Task: estimate the r²SCAN result for NbBi2LiO6 (space group R3) (R3 ordering, 71% unlike pairs) (remark: doubtful: a label or description may not fit the structure that was computed).
Answer: calculated band-gap energy 3.39 eV

Q: What does SevenNet-l3i5 (machine-learned potential) give for Au6CeSi2 (space group P4/mmm)?
A: The stiffness matrix element C44 is 10.28 GPa, the ν_H is 0.450, the longitudinal sound velocity v_l (polycrystalline) is 2.915 km/s, the transverse elastic wave velocity in the polycrystal is 0.880 km/s and the θ_D from elastic constants is 112.4 K.